Computed values

HSE06 gives AgAu4Nb in #123 a calculated band gap of 0.00 eV.